| compound | system | functional | remark | result |
|---|---|---|---|---|
| amorphous Ga-Zn oxide (Ga:Zn = 2:1) | O atom (bonded to 2 Ga and 1 Zn; 3.98 Å from the defect) at an O vacancy (charge 0; the missing O was bonded to 2 Ga and 1 Zn; nearest metals Ga at 1.2 Å, Ga at 1.5 Å, Zn at 2.7 Å, Ga at 3.5 Å and Zn at 3.6 Å) | r2SCAN | such values missed their lab check; a learned potential made the glass; includes a lasting rearrangement of the glass | ¹⁷O quadrupole coupling C_Q (eQV_zz/h) 5.96 MHz; quadrupolar asymmetry 0.28 |
| amorphous In-Ga oxide (In:Ga = 1:5) | O atom (bonded to 3 Ga at 1.84 to 1.95 Å), defect-free, quenched sample 8 | r2SCAN | such values missed their lab check; a learned potential made the glass | ¹⁷O quadrupole coupling C_Q (eQV_zz/h) 5.69 MHz; quadrupolar asymmetry 0.25 |
| amorphous phase of In-Ga-Zn-O with 3:2:1 cation stoichiometry | O atom (bonded to 1 In, 2 Ga and 1 Zn; to 1 In, 1 Ga and 1 Zn without the defect; 2.75 Å from the defect) at interstitial H (charge -1; as H on metal; nearest metals In at 1.8 Å, In at 2.2 Å, Ga at 3.0 Å, Zn at 3.6 Å and In at 3.7 Å) | LAK on r2SCAN geometries | such values missed their lab check; a learned potential made the glass; usually not the lowest form at this charge; includes a lasting rearrangement of the glass | ¹⁷O quadrupole coupling C_Q (eQV_zz/h) 3.06 MHz |
| amorphous phase of In-Ga-Zn-O with 2:1:3 cation stoichiometry | O atom (bonded to 2 In and 1 Zn; 2.86 Å from the defect) at interstitial H (charge -1; as H on metal; nearest metals In at 1.9 Å, In at 2.0 Å, In at 3.0 Å, Zn at 3.5 Å and Zn at 3.6 Å) | r2SCAN | such values missed their lab check; a learned potential made the glass; usually not the lowest form at this charge; includes a lasting rearrangement of the glass | ¹⁷O quadrupole coupling C_Q (eQV_zz/h) 4.46 MHz; quadrupolar asymmetry 0.56 |
| amorphous phase of In-Ga-Zn-O with 5:1:3 cation stoichiometry | O atom (bonded to 1 Ga and 3 Zn; 2.87 Å from the defect) at interstitial H (charge +1; as a hydroxyl; nearest metals Zn at 2.3 Å, Zn at 2.4 Å, Zn at 2.6 Å, In at 2.8 Å and Zn at 3.0 Å) | HSE06 on r2SCAN geometries | such values missed their lab check; a learned potential made the glass | ¹⁷O quadrupole coupling C_Q (eQV_zz/h) -1.94 MHz |
| amorphous In-Zn-O with In:Zn = 1:5 | O atom (bonded to 1 In and 3 Zn at 1.96 to 2.10 Å), defect-free quenched configuration #4 | r2SCAN | such values missed their lab check; a learned potential made the glass; the sign means little, as η is near 1 | ¹⁷O quadrupole coupling C_Q (eQV_zz/h) 3.15 MHz; quadrupolar asymmetry 0.92 |
| amorphous In-Ga oxide (In:Ga = 1:1) | O atom (bonded to 2 In and 1 Ga; 3.00 Å from the defect) at interstitial H (charge -1; as H on metal; nearest metals Ga at 1.7 Å, In at 1.8 Å, Ga at 2.7 Å, In at 3.1 Å and Ga at 3.3 Å) | LAK on r2SCAN geometries | such values missed their lab check; a learned potential made the glass; usually not the lowest form at this charge; includes a lasting rearrangement of the glass | ¹⁷O quadrupole coupling C_Q (eQV_zz/h) 5.52 MHz |
| amorphous In-Ga oxide (In:Ga = 3:1) | O atom (bonded to 4 In; 3.65 Å from the defect) at interstitial H (charge +1; as a hydroxyl; nearest metals In at 2.4 Å, In at 2.6 Å, Ga at 2.8 Å, In at 2.8 Å and In at 3.0 Å) | HSE06 on r2SCAN geometries | such values missed their lab check; a learned potential made the glass; includes a lasting rearrangement of the glass; the sign means little, as η is near 1 | ¹⁷O quadrupole coupling C_Q (eQV_zz/h) -3.01 MHz |
| amorphous phase of In-Ga-Zn-O with 4:1:1 cation stoichiometry | O atom (bonded to 2 In and 1 Ga; 2.85 Å from the defect) at an O vacancy with one H 4.0 Å away (charge -1; as H on metal; the missing O was bonded to 4 In; the metals nearest to the vacant site are In at 1.7 Å, In at 1.9 Å, In at 2.0 Å, Zn at 3.7 Å and Ga at 3.8 Å) | LAK on r2SCAN geometries | such values missed their lab check; a learned potential made the glass; metals trap two of the electrons, and in HSE06 such forms are almost never as stable as charge +1 | ¹⁷O quadrupole coupling C_Q (eQV_zz/h) 5.24 MHz |
| glassy InGaZnO4 | O atom (bonded to 2 In and 1 Ga; 3.81 Å from the defect) at an O vacancy with one H 2.2 Å away (charge -1; as H on metal; the missing O was bonded to 1 Ga and 2 Zn; the metals nearest to the vacant site are Zn at 1.6 Å, Ga at 1.7 Å, Zn at 1.7 Å, Zn at 2.7 Å and Zn at 3.3 Å) | r2SCAN | such values missed their lab check; a learned potential made the glass; it may ionize in a larger cell; metals trap two of the electrons, and in HSE06 such forms are almost never as stable as charge +1 | ¹⁷O quadrupole coupling C_Q (eQV_zz/h) 4.83 MHz; quadrupolar asymmetry 0.50 |
| amorphous Ga-Zn-O with Ga:Zn = 5:1 | O atom (bonded to 3 Ga; 3.17 Å from the defect) at an O vacancy holding one H (charge -1; as H on metal; the missing O was bonded to 3 Ga; nearest metals Ga at 1.8 Å, Ga at 1.8 Å, Ga at 1.9 Å, Zn at 3.6 Å and Ga at 3.6 Å) | LAK on r2SCAN geometries | such values missed their lab check; a learned potential made the glass; metals trap two of the electrons | ¹⁷O quadrupole coupling C_Q (eQV_zz/h) 4.99 MHz |
| amorphous phase of In-Ga-Zn-O with 2:1:1 cation stoichiometry | O atom (bonded to 1 In, 2 Ga and 1 Zn; 2.12 Å from the defect) at interstitial H (charge +1; as a hydroxyl; nearest metals In at 2.5 Å, In at 2.5 Å, Ga at 2.5 Å, Ga at 2.5 Å and In at 2.9 Å) | LAK on r2SCAN geometries | such values missed their lab check; a learned potential made the glass | ¹⁷O quadrupole coupling C_Q (eQV_zz/h) 2.49 MHz |